| compound | symmetry | functional | result | experimental value |
|---|---|---|---|---|
| Ca3CTe | Pm-3m | DFT-r2SCAN | calculated density 3.43 g/cm3; energy above the lowest-energy combination of other phases 163 meV per atom; crystal binding energy relative to isolated atoms 3.93 eV per atom; D(EF) 0.10 per eV per atom | - |
| triclinic TcHg₈As₇P₈ | P1, No. 1 | r²SCAN+rVV10 | calculated density 7.25 g/cm3; crystal binding energy relative to isolated atoms 2.50 eV per atom; D(EF) 0.061 per eV per atom | - |
| perovskite GdVO₃ | - | DFT-r2SCAN | calculated density 7.40 g/cm3; crystal binding energy relative to isolated atoms 6.69 eV per atom | density 7.41 g/cm³ (perovskite, from unit-cell volume) |
| orthorhombic Y₂Ir₃Si₅ | Ibam, No. 72 | DFT-r2SCAN | calculated density 9.00 g/cm3; energy above the lowest-energy combination of other phases -42 meV per atom; crystal binding energy relative to isolated atoms 6.34 eV per atom; D(EF) 0.33 per eV per atom | - |
| hexagonal Hf₃Cu₄Si₂ | P6̄2m, No. 189 | DFT-PBEsol | calculated density 10.60 g/cm3; energy above the lowest-energy combination of other phases -23 meV per atom; D(EF) 0.35 per eV per atom | - |
| orthorhombic Ca₂CdP₂ | Cmc2₁, No. 36 | DFT-r2SCAN | calculated density 3.56 g/cm3; energy above the lowest-energy combination of other phases -49 meV per atom; crystal binding energy relative to isolated atoms 3.49 eV per atom | - |
| orthorhombic Hg₃BeS₄ | Pmn2₁, No. 31 | r²SCAN+rVV10 | calculated density 6.95 g/cm3; energy above the lowest-energy combination of other phases 49 meV per atom; crystal binding energy relative to isolated atoms 2.74 eV per atom | - |
| CaBi2 | Cmcm | r²SCAN+rVV10 | calculated density 8.30 g/cm3; energy above the lowest-energy combination of other phases -15 meV per atom; crystal binding energy relative to isolated atoms 3.08 eV per atom; D(EF) 0.29 per eV per atom | - |
| orthorhombic Li₂SrI₄ | Pnma, No. 62 | r²SCAN+rVV10 | calculated density 4.41 g/cm3; energy above the lowest-energy combination of other phases 22 meV per atom; crystal binding energy relative to isolated atoms 3.16 eV per atom | - |
| pyrochlore-type In₂Si₂O₇ | - | DFT-r2SCAN | calculated density 6.30 g/cm3; energy above the lowest-energy combination of other phases 113 meV per atom; crystal binding energy relative to isolated atoms 5.49 eV per atom | In2Si2O7 (C2/m): density 5112 kg/m³ |
| wadeite-type K₂TiSi₃O₉ | - | DFT-r2SCAN | calculated density 2.97 g/cm3; energy above the lowest-energy combination of other phases -19 meV per atom; crystal binding energy relative to isolated atoms 6.03 eV per atom | - |
| cubic Ba₂ScIrO₆ | Fm3̄m, No. 225 | DFT-r2SCAN | calculated density 7.47 g/cm3; energy above the lowest-energy combination of other phases -76 meV per atom; crystal binding energy relative to isolated atoms 5.87 eV per atom; D(EF) 0.28 per eV per atom | - |
| monoclinic Fe₁₃Co₂ | C2/m, No. 12 | DFT-r2SCAN | calculated density 8.07 g/cm3; energy above the lowest-energy combination of other phases 7 meV per atom; crystal binding energy relative to isolated atoms 4.74 eV per atom; D(EF) 0.67 per eV per atom | - |
| monoclinic Mn₃As₂ | C2/m, No. 12 | DFT-r2SCAN | calculated density 6.12 g/cm3; energy above the lowest-energy combination of other phases 31 meV per atom; crystal binding energy relative to isolated atoms 3.48 eV per atom; D(EF) 0.30 per eV per atom | - |
| monoclinic GaTe | C2/m, No. 12 | r²SCAN+rVV10 | calculated density 5.38 g/cm3; energy above the lowest-energy combination of other phases -87 meV per atom; crystal binding energy relative to isolated atoms 3.18 eV per atom | density 5.44 g/cm³ (monoclinic) |
| La2AgSi3 | Fmmm | DFT-r2SCAN | calculated density 5.75 g/cm3; energy above the lowest-energy combination of other phases -42 meV per atom; crystal binding energy relative to isolated atoms 4.87 eV per atom; D(EF) 0.27 per eV per atom | - |
| rhombohedral YHf₃N₄ | R3̄m, No. 166 | DFT-r2SCAN | calculated density 11.57 g/cm3; energy above the lowest-energy combination of other phases 26 meV per atom; crystal binding energy relative to isolated atoms 7.22 eV per atom; D(EF) 0.27 per eV per atom | - |
| orthorhombic HfTiP | Pnma, No. 62 | DFT-r2SCAN | calculated density 8.87 g/cm3; energy above the lowest-energy combination of other phases -75 meV per atom; crystal binding energy relative to isolated atoms 6.02 eV per atom; D(EF) 0.72 per eV per atom | - |
| hexagonal Co₅Ni | P6̄2m, No. 189 | r²SCAN+rVV10 | calculated density 9.32 g/cm3; energy above the lowest-energy combination of other phases 21 meV per atom; crystal binding energy relative to isolated atoms 4.97 eV per atom; D(EF) 0.83 per eV per atom | - |
| rhombohedral Sr₃V₂O₈ | R3̄m, No. 166 | DFT-r2SCAN | calculated density 4.48 g/cm3; energy above the lowest-energy combination of other phases -90 meV per atom; crystal binding energy relative to isolated atoms 6.01 eV per atom | - |
| sulvanite-type Cu₃VTe₄ | - | r²SCAN+rVV10 | calculated density 6.25 g/cm3; energy above the lowest-energy combination of other phases -26 meV per atom; crystal binding energy relative to isolated atoms 3.69 eV per atom | - |
| Ti6In2O | C2/m | DFT-r2SCAN | calculated density 6.04 g/cm3; energy above the lowest-energy combination of other phases -27 meV per atom; crystal binding energy relative to isolated atoms 4.81 eV per atom; D(EF) 0.47 per eV per atom | - |
| tetragonal Y₄Al₂N | I4/mmm, No. 139 | DFT-PBEsol | calculated density 4.26 g/cm3; energy above the lowest-energy combination of other phases 167 meV per atom; D(EF) 0.60 per eV per atom | - |
| L12 LaSn3 | Pm-3m | DFT-r2SCAN | calculated density 7.43 g/cm3; energy above the lowest-energy combination of other phases 3 meV per atom; crystal binding energy relative to isolated atoms 3.99 eV per atom; D(EF) 0.71 per eV per atom | - |
| delafossite CuFeO₂ | R3̄m, No. 166 | r²SCAN+U | calculated density 5.50 g/cm3; energy above the lowest-energy combination of other phases 12 meV per atom | density 5.41 g/cm³ (delafossite, natural mineral) |
| tetragonal Mg₂CdZn₂S₅ | I4̄m2, No. 119 | r²SCAN+rVV10 | calculated density 3.47 g/cm3; energy above the lowest-energy combination of other phases 36 meV per atom; crystal binding energy relative to isolated atoms 3.55 eV per atom | - |
| monoclinic Sc₄Al₂O₉ | P2₁/c, No. 14 | DFT-r2SCAN | calculated density 3.63 g/cm3; energy above the lowest-energy combination of other phases 86 meV per atom; crystal binding energy relative to isolated atoms 6.85 eV per atom | - |
| monoclinic V₁₅CoC₈ | Cm, No. 8 | DFT-r2SCAN | calculated density 5.97 g/cm3; energy above the lowest-energy combination of other phases 68 meV per atom; crystal binding energy relative to isolated atoms 6.14 eV per atom; D(EF) 0.46 per eV per atom | - |
| trigonal AlGeP | P3m1, No. 156 | DFT-r2SCAN | calculated density 3.38 g/cm3; energy above the lowest-energy combination of other phases 63 meV per atom; crystal binding energy relative to isolated atoms 4.06 eV per atom | - |
| hexagonal Gd₅Pb₃ | P6₃/mcm, No. 193 | r²SCAN+rVV10 | calculated density 9.73 g/cm3; energy above the lowest-energy combination of other phases -29 meV per atom; crystal binding energy relative to isolated atoms 4.56 eV per atom; D(EF) 0.29 per eV per atom | - |
| α-PtO2 | P-3m1 | optB86b-vdW | calculated density 10.71 g/cm3; energy above the lowest-energy combination of other phases 45 meV per atom | density 10.2 g/cm³ |
| epsilon-Ag₃Sn | - | r²SCAN+rVV10 | calculated density 9.95 g/cm3; energy above the lowest-energy combination of other phases -1 meV per atom; crystal binding energy relative to isolated atoms 3.24 eV per atom; D(EF) 0.26 per eV per atom | density 9.93 g/cm³ (Cu3Ti type (oP8)) |